Simulation summary

With r2SCAN, we obtain for C on N's site next to Y on Al's site in wurtzite AlN (P63mc) (in its lowest form at each charge) (remark: not checked against measurements) an algebraically smallest eigenvalue of P_ij, the elastic dipole tensor, in the +3 charge state with E_F at the valence-band edge (positive if the crystal expands) of 16.2 eV, a middle of the three eigenvalues of the elastic dipole P, charge state q = +3, Fermi level pinned at the VBM, P > 0 for expansion of 19.1 eV and a maximum principal elastic dipole, charge +3, E_F − E_VBM = 0 (positive for expansion) of 38.2 eV.
With DD-r2SCAN, we obtain for the hydrogen interstitial complexed with a phosphorus atom occupying a silicon lattice site (Hᵢ–P_Si) in zircon (ZrSiO₄) (most stable configuration of each charge state) (remark: the pair may not be bound; not checked against measurements) an algebraically smallest eigenvalue of P_ij, the elastic dipole tensor, in the +2 charge state with E_F at the valence-band edge (positive if the crystal expands) of -2.0 eV, a middle of the three eigenvalues of the elastic dipole P, charge state q = +2, Fermi level pinned at the VBM, P > 0 for expansion of -0.2 eV and a maximum principal elastic dipole, charge +2, E_F − E_VBM = 0 (positive for expansion) of 5.7 eV.
Calculations on C on Si's site next to Sn on Si's site in alpha-quartz SiO2 (P3221) (in its lowest form at each charge) with r2SCAN (remark: not checked against measurements) yield a lowest eigenvalue of the elastic dipole tensor in charge state 0 (positive for lattice expansion) of -7.6 eV, a P_2 (q = 0), elastic dipole tensor eigenvalue with P_1 ≤ P_2 ≤ P_3 (positive for expansion) of -3.1 eV and a largest principal value of the elastic dipole tensor in charge state 0 (positive for lattice expansion) of 1.8 eV.
With HSE06, we obtain for a nickel atom occupying a zinc lattice site (Ni_Zn) in ZnTe (zinc telluride) (most stable configuration of each charge state) (remark: not checked against measurements) a lowest eigenvalue of the elastic dipole tensor in charge state 0 (positive for lattice expansion) of -2.0 eV, a P_2 (q = 0), elastic dipole tensor eigenvalue with P_1 ≤ P_2 ≤ P_3 (positive for expansion) of -2.0 eV and a largest principal value of the elastic dipole tensor in charge state 0 (positive for lattice expansion) of 0.7 eV.
Calculations on a scandium atom occupying a magnesium lattice site complexed with a scandium atom occupying a magnesium lattice site (Sc_Mg–Sc_Mg) in MgO (magnesium oxide) (most stable configuration of each charge state) with r2SCAN (remark: the pair may not be bound; not checked against measurements) yield an algebraically smallest eigenvalue of P_ij, the elastic dipole tensor, in the +2 charge state with E_F at the valence-band edge (positive if the crystal expands) of 11.1 eV, a middle of the three eigenvalues of the elastic dipole P, charge state q = +2, Fermi level pinned at the VBM, P > 0 for expansion of 11.3 eV and a maximum principal elastic dipole, charge +2, E_F − E_VBM = 0 (positive for expansion) of 11.7 eV.
Calculations on substitutional oxygen complexed with substitutional boron (O_C–B_C) in diamond (carbon) (most stable configuration of each charge state) with HSE06 yield an algebraically smallest eigenvalue of P_ij, the elastic dipole tensor, in the +1 charge state with E_F at the valence-band edge (positive if the crystal expands) of 6.4 eV, a middle of the three eigenvalues of the elastic dipole P, charge state q = +1, Fermi level pinned at the VBM, P > 0 for expansion of 8.8 eV and a maximum principal elastic dipole, charge +1, E_F − E_VBM = 0 (positive for expansion) of 8.8 eV.
With DD-r2SCAN, we obtain for an yttrium atom occupying a hafnium lattice site complexed with a magnesium atom occupying a hafnium lattice site (Y_Hf–Mg_Hf) in ferroelectric orthorhombic hafnium oxide (most stable configuration of each charge state) (remark: the pair may not be bound; not checked against measurements) an algebraically smallest eigenvalue of P_ij, the elastic dipole tensor, in the -3 charge state with E_F at the valence-band edge (positive if the crystal expands) of 9.2 eV, a middle of the three eigenvalues of the elastic dipole P, charge state q = -3, Fermi level pinned at the VBM, P > 0 for expansion of 18.0 eV and a maximum principal elastic dipole, charge -3, E_F − E_VBM = 0 (positive for expansion) of 20.6 eV.
With DD-r2SCAN, we obtain for Tc on Zn's site in wurtzite ZnO (P63mc) (in its lowest form at each charge) (remark: not checked against measurements) an algebraically smallest eigenvalue of P_ij, the elastic dipole tensor, in the +3 charge state with E_F at the valence-band edge (positive if the crystal expands) of 11.1 eV, a middle of the three eigenvalues of the elastic dipole P, charge state q = +3, Fermi level pinned at the VBM, P > 0 for expansion of 18.7 eV and a maximum principal elastic dipole, charge +3, E_F − E_VBM = 0 (positive for expansion) of 18.7 eV.
With r2SCAN, we obtain for Sc on Ga's site next to a vacancy of N in wurtzite GaN (P63mc) (in its lowest form at each charge) (remark: not checked against measurements) a lowest eigenvalue of the elastic dipole tensor in charge state 0 (positive for lattice expansion) of -1.4 eV, a P_2 (q = 0), elastic dipole tensor eigenvalue with P_1 ≤ P_2 ≤ P_3 (positive for expansion) of 2.4 eV and a largest principal value of the elastic dipole tensor in charge state 0 (positive for lattice expansion) of 7.5 eV.
With HSE06, we obtain for a phosphorus atom occupying a silicon lattice site complexed with a phosphorus atom occupying a silicon lattice site (P_Si–P_Si) in Si₂N₂O (disilicon dinitride oxide) (#36) (most stable configuration of each charge state) (remark: not checked against measurements) a lowest eigenvalue of the elastic dipole tensor in charge state 0 (positive for lattice expansion) of -11.0 eV, a P_2 (q = 0), elastic dipole tensor eigenvalue with P_1 ≤ P_2 ≤ P_3 (positive for expansion) of -3.9 eV and a largest principal value of the elastic dipole tensor in charge state 0 (positive for lattice expansion) of 8.3 eV.
With DD-r2SCAN, we obtain for Cd on Sn's site in rutile SnO2 (P42/mnm) (in its lowest form at each charge) (remark: the supercell may bias an open shell's anisotropy; not checked against measurements) an algebraically smallest eigenvalue of P_ij, the elastic dipole tensor, in the -1 charge state with E_F at the valence-band edge (positive if the crystal expands) of 5.9 eV, a middle of the three eigenvalues of the elastic dipole P, charge state q = -1, Fermi level pinned at the VBM, P > 0 for expansion of 8.8 eV and a maximum principal elastic dipole, charge -1, E_F − E_VBM = 0 (positive for expansion) of 13.3 eV.
With DD-r2SCAN, we obtain for a carbon atom occupying an arsenic lattice site complexed with a beryllium atom occupying a boron lattice site (C_As–Be_B) in cubic boron arsenide (#216) (most stable configuration of each charge state) (remark: not checked against measurements) an algebraically smallest eigenvalue of P_ij, the elastic dipole tensor, in the -1 charge state with E_F at the valence-band edge (positive if the crystal expands) of -10.3 eV, a middle of the three eigenvalues of the elastic dipole P, charge state q = -1, Fermi level pinned at the VBM, P > 0 for expansion of -8.8 eV and a maximum principal elastic dipole, charge -1, E_F − E_VBM = 0 (positive for expansion) of -8.8 eV.
With r2SCAN, we obtain for the vacancy complexed with substitutional palladium (Va_Nb–Pd_Nb) in Nb (niobium) (ground-state configuration along the migration path) (remark: the same calculation in PBEsol missed its lab check) a lowest principal elastic dipole moment (positive sign: defect expands the lattice) of -13.2 eV, an intermediate eigenvalue of the elastic dipole tensor (positive for lattice expansion) of -13.2 eV and a highest principal component of the elastic dipole tensor, P_max (positive for expansion of the host) of -11.2 eV.
With r2SCAN, we obtain for a vacant oxygen site complexed with an yttrium atom occupying a hafnium lattice site (Va_O–Y_Hf) in HfZrO₄ (HZO) (#7) (alloy with ordered site occupancies, energetically preferred defect structure taken separately for each charge) (remark: the supercell may bias an open shell's anisotropy; not checked against measurements) a lowest eigenvalue of the elastic dipole tensor in charge state 0 (positive for lattice expansion) of 5.0 eV, a P_2 (q = 0), elastic dipole tensor eigenvalue with P_1 ≤ P_2 ≤ P_3 (positive for expansion) of 5.7 eV and a largest principal value of the elastic dipole tensor in charge state 0 (positive for lattice expansion) of 8.3 eV.
With PBEsol, we obtain for S on Ti's site in rock-salt TiN (Fm-3m) (remark: not checked against measurements) a lowest principal elastic dipole moment (positive sign: defect expands the lattice) of 3.2 eV, an intermediate eigenvalue of the elastic dipole tensor (positive for lattice expansion) of 3.2 eV and a highest principal component of the elastic dipole tensor, P_max (positive for expansion of the host) of 7.1 eV.
Calculations on an yttrium atom occupying a zirconium lattice site complexed with a titanium atom occupying a zirconium lattice site (Y_Zr–Ti_Zr) in monoclinic zirconia (most stable configuration of each charge state) with r2SCAN (remark: not checked against measurements) yield an algebraically smallest eigenvalue of P_ij, the elastic dipole tensor, in the -1 charge state with E_F at the valence-band edge (positive if the crystal expands) of -2.7 eV, a middle of the three eigenvalues of the elastic dipole P, charge state q = -1, Fermi level pinned at the VBM, P > 0 for expansion of 2.2 eV and a maximum principal elastic dipole, charge -1, E_F − E_VBM = 0 (positive for expansion) of 6.9 eV.
With HSEsol, we obtain for a scandium atom occupying a silicon lattice site complexed with a beryllium atom occupying a silicon lattice site (Sc_Si–Be_Si) in 4H-silicon carbide (most stable configuration of each charge state) (remark: not checked against measurements) an algebraically smallest eigenvalue of P_ij, the elastic dipole tensor, in the -1 charge state with E_F at the valence-band edge (positive if the crystal expands) of -15.5 eV, a middle of the three eigenvalues of the elastic dipole P, charge state q = -1, Fermi level pinned at the VBM, P > 0 for expansion of 10.6 eV and a maximum principal elastic dipole, charge -1, E_F − E_VBM = 0 (positive for expansion) of 18.7 eV.
Calculations on a magnesium atom occupying a boron lattice site complexed with a carbon atom occupying a boron lattice site (Mg_B–C_B) in BN (boron nitride) (#216) (most stable configuration of each charge state) with HSE06 (remark: not checked against measurements) yield an algebraically smallest eigenvalue of P_ij, the elastic dipole tensor, in the +1 charge state with E_F at the valence-band edge (positive if the crystal expands) of 18.0 eV, a middle of the three eigenvalues of the elastic dipole P, charge state q = +1, Fermi level pinned at the VBM, P > 0 for expansion of 22.0 eV and a maximum principal elastic dipole, charge +1, E_F − E_VBM = 0 (positive for expansion) of 24.1 eV.
With HSE06, we obtain for substitutional gallium complexed with substitutional carbon (Ga_Ge–C_Ge) in Ge (germanium) (most stable configuration of each charge state) an algebraically smallest eigenvalue of P_ij, the elastic dipole tensor, in the -1 charge state with E_F at the valence-band edge (positive if the crystal expands) of -12.6 eV, a middle of the three eigenvalues of the elastic dipole P, charge state q = -1, Fermi level pinned at the VBM, P > 0 for expansion of -12.6 eV and a maximum principal elastic dipole, charge -1, E_F − E_VBM = 0 (positive for expansion) of -12.0 eV.
With r2SCAN, we obtain for Pd on Ta's site next to a vacancy of Ta in Ta (Im-3m) (in the lowest form on its migration path) (remark: the same calculation in PBEsol missed its lab check) a lowest principal elastic dipole moment (positive sign: defect expands the lattice) of -15.4 eV, an intermediate eigenvalue of the elastic dipole tensor (positive for lattice expansion) of -15.4 eV and a highest principal component of the elastic dipole tensor, P_max (positive for expansion of the host) of -14.6 eV.
Calculations on a vacant gallium site complexed with a zirconium atom occupying a gallium lattice site (Va_Ga–Zr_Ga) in β-gallium oxide (#12) (most stable configuration of each charge state) with HSE06 (remark: the supercell may bias an open shell's anisotropy; not checked against measurements) yield a lowest eigenvalue of the elastic dipole tensor in charge state 0 (positive for lattice expansion) of 1.3 eV, a P_2 (q = 0), elastic dipole tensor eigenvalue with P_1 ≤ P_2 ≤ P_3 (positive for expansion) of 3.6 eV and a largest principal value of the elastic dipole tensor in charge state 0 (positive for lattice expansion) of 11.6 eV.
Calculations on a germanium atom occupying an aluminum lattice site complexed with a chlorine atom occupying an oxygen lattice site (Ge_Al–Cl_O) in alpha-alumina (most stable configuration of each charge state) with r2SCAN (remark: the supercell may bias an open shell's anisotropy; not checked against measurements) yield an algebraically smallest eigenvalue of P_ij, the elastic dipole tensor, in the -1 charge state with E_F at the valence-band edge (positive if the crystal expands) of 26.2 eV, a middle of the three eigenvalues of the elastic dipole P, charge state q = -1, Fermi level pinned at the VBM, P > 0 for expansion of 44.7 eV and a maximum principal elastic dipole, charge -1, E_F − E_VBM = 0 (positive for expansion) of 52.0 eV.
Calculations on Ge on La's site next to N on O's site in hexagonal La2O3 (P-3m1) (in its lowest form at each charge) with DD-r2SCAN (remark: not checked against measurements) yield a lowest eigenvalue of the elastic dipole tensor in charge state 0 (positive for lattice expansion) of -7.4 eV, a P_2 (q = 0), elastic dipole tensor eigenvalue with P_1 ≤ P_2 ≤ P_3 (positive for expansion) of -7.3 eV and a largest principal value of the elastic dipole tensor in charge state 0 (positive for lattice expansion) of 2.6 eV.
With DD-r2SCAN, we obtain for the oxygen interstitial complexed with substitutional gold (Oᵢ–Au_Si) in Si (silicon) (most stable configuration of each charge state) an algebraically smallest eigenvalue of P_ij, the elastic dipole tensor, in the +1 charge state with E_F at the valence-band edge (positive if the crystal expands) of -0.8 eV, a middle of the three eigenvalues of the elastic dipole P, charge state q = +1, Fermi level pinned at the VBM, P > 0 for expansion of 2.9 eV and a maximum principal elastic dipole, charge +1, E_F − E_VBM = 0 (positive for expansion) of 22.5 eV.
With PBEsol, we obtain for interstitial B in zinc-blende CdTe (F-43m) (in the lowest form on its migration path) (remark: not checked against measurements) an algebraically smallest eigenvalue of P_ij, the elastic dipole tensor, in the +3 charge state with E_F at the valence-band edge (positive if the crystal expands) of 15.2 eV, a middle of the three eigenvalues of the elastic dipole P, charge state q = +3, Fermi level pinned at the VBM, P > 0 for expansion of 15.2 eV and a maximum principal elastic dipole, charge +3, E_F − E_VBM = 0 (positive for expansion) of 16.7 eV.
Calculations on a zirconium atom occupying a scandium lattice site complexed with a nitrogen atom occupying an oxygen lattice site (Zr_Sc–N_O) in bixbyite scandium oxide (most stable configuration of each charge state) with HSE06 (remark: not checked against measurements) yield a lowest eigenvalue of the elastic dipole tensor in charge state 0 (positive for lattice expansion) of 3.0 eV, a P_2 (q = 0), elastic dipole tensor eigenvalue with P_1 ≤ P_2 ≤ P_3 (positive for expansion) of 3.8 eV and a largest principal value of the elastic dipole tensor in charge state 0 (positive for lattice expansion) of 5.1 eV.
With HSE06, we obtain for a hafnium atom occupying an yttrium lattice site complexed with an aluminum atom occupying an yttrium lattice site (Hf_Y–Al_Y) in cubic yttrium oxide (most stable configuration of each charge state) (remark: not checked against measurements) an algebraically smallest eigenvalue of P_ij, the elastic dipole tensor, in the -1 charge state with E_F at the valence-band edge (positive if the crystal expands) of -8.2 eV, a middle of the three eigenvalues of the elastic dipole P, charge state q = -1, Fermi level pinned at the VBM, P > 0 for expansion of 2.4 eV and a maximum principal elastic dipole, charge -1, E_F − E_VBM = 0 (positive for expansion) of 4.2 eV.
With r2SCAN, we obtain for the lanthanum interstitial (Laᵢ) in anatase titanium dioxide (ground-state configuration along the migration path) (remark: a rival form or path lies close; not checked against measurements) an algebraically smallest eigenvalue of P_ij, the elastic dipole tensor, in the +3 charge state with E_F at the valence-band edge (positive if the crystal expands) of 39.7 eV, a middle of the three eigenvalues of the elastic dipole P, charge state q = +3, Fermi level pinned at the VBM, P > 0 for expansion of 53.0 eV and a maximum principal elastic dipole, charge +3, E_F − E_VBM = 0 (positive for expansion) of 55.5 eV.
With HSE06, we obtain for a vacant beryllium site complexed with a lithium atom occupying a beryllium lattice site (Va_Be–Li_Be) in wurtzite beryllium oxide (most stable configuration of each charge state) (remark: not checked against measurements) a lowest eigenvalue of the elastic dipole tensor in charge state 0 (positive for lattice expansion) of 8.9 eV, a P_2 (q = 0), elastic dipole tensor eigenvalue with P_1 ≤ P_2 ≤ P_3 (positive for expansion) of 9.9 eV and a largest principal value of the elastic dipole tensor in charge state 0 (positive for lattice expansion) of 11.4 eV.
Calculations on a phosphorus atom occupying a silicon lattice site complexed with a nitrogen atom occupying an oxygen lattice site (P_Si–N_O) in HfSiO₄ (hafnium silicate) (#141) (most stable configuration of each charge state) with HSE06 (remark: the supercell may bias an open shell's anisotropy; not checked against measurements) yield an algebraically smallest eigenvalue of P_ij, the elastic dipole tensor, in the +1 charge state with E_F at the valence-band edge (positive if the crystal expands) of -2.4 eV, a middle of the three eigenvalues of the elastic dipole P, charge state q = +1, Fermi level pinned at the VBM, P > 0 for expansion of 0.0 eV and a maximum principal elastic dipole, charge +1, E_F − E_VBM = 0 (positive for expansion) of 3.2 eV.
With r2SCAN, we obtain for Hf on In's site next to Zn on In's site in bixbyite In2O3 (Ia-3) (in its lowest form at each charge) (remark: not checked against measurements) a lowest eigenvalue of the elastic dipole tensor in charge state 0 (positive for lattice expansion) of -7.2 eV, a P_2 (q = 0), elastic dipole tensor eigenvalue with P_1 ≤ P_2 ≤ P_3 (positive for expansion) of -5.8 eV and a largest principal value of the elastic dipole tensor in charge state 0 (positive for lattice expansion) of -5.6 eV.
With DD-r2SCAN, we obtain for a tin atom occupying an indium lattice site complexed with a carbon atom occupying a phosphorus lattice site (Sn_In–C_P) in InP (indium phosphide) (most stable configuration of each charge state) a lowest eigenvalue of the elastic dipole tensor in charge state 0 (positive for lattice expansion) of -10.5 eV, a P_2 (q = 0), elastic dipole tensor eigenvalue with P_1 ≤ P_2 ≤ P_3 (positive for expansion) of -9.9 eV and a largest principal value of the elastic dipole tensor in charge state 0 (positive for lattice expansion) of -9.9 eV.